When Cd$_{5}$Se$_{4}$S (P3m1, trigonal) is calculated with r²SCAN+rVV10, the electron density of states mass is 0.11 m_e, the effective density of conduction states at 300 K is 9.4e+17 per cm³, the distance to the next conduction band is 0.40 eV, the hole mass is 1.2 m_e, the hole density of states mass is 1.5 m_e and the effective density of valence states at 300 K is 4.8e+19 per cm³. We ran r2SCAN meta-GGA on Fr2TlGaF6 (Fm-3m) and found that its electron density of states mass is 5.8 m_e, its effective density of conduction states at 300 K is 3.5e+20 per cm³, its distance to the next conduction band is 0.55 eV, its hole mass is 1.4 m_e, its hole density of states mass is 3.7 m_e and its effective density of valence states at 300 K is 1.8e+20 per cm³. We ran r2SCAN meta-GGA on titanium pyrophosphate (P2$_{1}$/c, monoclinic) and found that its electron density of states mass is 6.5 m_e, its effective density of conduction states at 300 K is 4.1e+20 per cm³, its distance to the next conduction band is 0.00 eV, its hole mass is 6.1 m_e, its hole density of states mass is 6.4 m_e and its effective density of valence states at 300 K is 4.1e+20 per cm³. When LiSi2N3 (Cmc21) is calculated with r2SCAN meta-GGA, the electron density of states mass is 1.0 m_e, the effective density of conduction states at 300 K is 2.6e+19 per cm³, the distance to the next conduction band is 0.09 eV, the hole mass is 2.0 m_e, the hole density of states mass is 5.9 m_e and the effective density of valence states at 300 K is 3.6e+20 per cm³. We ran r2SCAN meta-GGA on strontium oxide (P6$_{3}$/mmc, hexagonal) and found that its electron density of states mass is 1.7 m_e, its effective density of conduction states at 300 K is 5.7e+19 per cm³, its distance to the next conduction band is 2.41 eV, its hole mass is 0.99 m_e, its hole density of states mass is 1.4 m_e and its effective density of valence states at 300 K is 4.3e+19 per cm³. When SrAgSb (P6$_{3}$/mmc, hexagonal) is calculated with r²SCAN+rVV10, the electron density of states mass is 1.0 m_e, the effective density of conduction states at 300 K is 2.5e+19 per cm³, the distance to the next conduction band is 0.37 eV, the hole mass is 0.15 m_e, the hole density of states mass is 0.28 m_e and the effective density of valence states at 300 K is 3.8e+18 per cm³. We ran r2SCAN meta-GGA on Na$_{2}$HI (P4/nmm, tetragonal) and found that its electron density of states mass is 0.91 m_e, its effective density of conduction states at 300 K is 2.2e+19 per cm³, its distance to the next conduction band is 0.00 eV, its hole mass is 4.2 m_e, its hole density of states mass is 8.5 m_e and its effective density of valence states at 300 K is 6.2e+20 per cm³. We ran r²SCAN+U on Ra$_{3}$CaU$_{2}$O$_{9}$ (P-3m1, trigonal) and found that its electron density of states mass is 8.9 m_e, its effective density of conduction states at 300 K is 6.7e+20 per cm³, its distance to the next conduction band of its spin is 0.00 eV, its hole density of states mass is 28 m_e, its effective density of valence states at 300 K is 3.7e+21 per cm³ and its distance to the next valence band of its spin is 1.15 eV. When Na$_{2}$PuSnCl$_{8}$ (P2/m, monoclinic) is calculated with r²SCAN+rVV10, the electron density of states mass is 7.2 m_e, the effective density of conduction states at 300 K is 4.8e+20 per cm³, the distance to the next conduction band of its spin is 0.03 eV, the hole mass is 1.5 m_e, the hole density of states mass is 5.4 m_e and the effective density of valence states at 300 K is 3.2e+20 per cm³. When NiPd(NH$_{3}$)$_{4}$(C$_{2}$O$_{4}$)$_{2}$·4H$_{2}$O (I222, orthorhombic) is calculated with r²SCAN+U+rVV10, the electron density of states mass is 14 m_e, the effective density of conduction states at 300 K is 1.4e+21 per cm³, the distance to the next conduction band of its spin is 0.01 eV, the distance to the conduction bottom of the other spin is 0.00 eV, the hole mass is 12 m_e and the hole density of states mass is 9.8 m_e. We ran r²SCAN+U on MnP3O9 (Pccn) and found that its electron density of states mass is 7.5 m_e, its effective density of conduction states at 300 K is 5.1e+20 per cm³, its distance to the next conduction band of its spin is 0.48 eV, its hole mass is 3.8 m_e, its hole density of states mass is 5.8 m_e and its effective density of valence states at 300 K is 3.5e+20 per cm³. We ran r²SCAN+rVV10 on CePtBi (F-43m) and found that its electron density of states mass is 0.17 m_e, its effective density of conduction states at 300 K is 1.8e+18 per cm³, its distance to the next conduction band of its spin is 0.28 eV, its hole mass is 4.6 m_e, its hole density of states mass is 6.4 m_e and its effective density of valence states at 300 K is 4.1e+20 per cm³.